Calculated properties

Calculations on Au3Pt (#139) with DFT (r2SCAN) yield a per-atom electron population of the occupied Pt(5d) states of 9.2, an occupied Pt 5d band centre relative to E_F of -2.30 eV, a per-atom electron population of the occupied Au(5d) states of 9.7 and an occupied Au 5d band centre relative to E_F of -4.15 eV. Calculations on Co4Y5 (#12) with DFT (r2SCAN) yield a per-atom electron population of the occupied Y(4d) states of 2.1, an occupied Y 4d band centre relative to E_F of -1.74 eV, a per-atom electron population of the occupied Co(3d) states of 7.9 and an occupied Co 3d band centre relative to E_F of -2.10 eV. With DFT (r2SCAN), we obtain for N2Pa2Po (#139) a per-atom electron population of the occupied Po(6p) states of 4.2 and an occupied Po 6p band centre relative to E_F of -3.52 eV. Calculations on BaPr2S5Zn (#140) with DFT (r2SCAN) yield a per-atom electron population of the occupied Ba(5p) states of 6.0, an occupied Ba 5p band center relative to the valence band maximum of -12.43 eV, a per-atom electron population of the occupied Pr(5d) states of 1.8, a per-atom electron population of the occupied Zn(3d) states of 10, an occupied Zn 3d band center relative to the valence band maximum of -6.52 eV and a per-atom electron population of the occupied S(3p) states of 5.0.